| crystal | symmetry | theory | one-dimensional r.m.s. amplitude of vibration of barium atoms at 298 K [angstrom] | one-dimensional r.m.s. amplitude of vibration of ruthenium atoms at 298 K [angstrom] | one-dimensional r.m.s. amplitude of vibration of oxygen atoms at 298 K [angstrom] |
|---|---|---|---|---|---|
| triclinic Ba₂O₁₈Ru₇ | P1̄ | r²SCAN | 0.090 | 0.056 | 0.076 |